DFT results

When a shorted thin-film capacitor of wurtzite-structured Al0.67Sc0.33N(0001) with Ti-terminated TiN(111) as top and bottom electrodes (8 cation planes thick, ordered alloy with zigzag chains of the rarer cation, rock-salt TiN strained to fit the film, abrupt single-domain model, polarized from bottom to top, with one added H atom in the bottom electrode, one per 55 Å², neutral cell, planes counted from the interface that the polarization points away from) is calculated with r2SCAN+rVV10 (remark: not checked against measurements; the electrode is strained by up to 5.6%), the out-of-plane polar displacement of cations relative to anions in cation layer 1 is 0.63 Å, the out-of-plane polar displacement of cations relative to anions in cation layer 2 is 0.53 Å, the out-of-plane polar displacement of cations relative to anions in cation layer 3 is 0.53 Å, the out-of-plane polar displacement of cations relative to anions in cation layer 4 is 0.54 Å, the out-of-plane polar displacement of cations relative to anions in cation layer 5 is 0.54 Å and the out-of-plane polar displacement of cations relative to anions in cation layer 6 is 0.54 Å.